Simulation summary

| Crystal | Space group | Theory | Density of states within about 0.4 eV of the Fermi level [states/eV per atom] |
|---|---|---|---|
| NbCuNi6 | Cmmm, orthorhombic | PBEsol+SOC | 1.224 |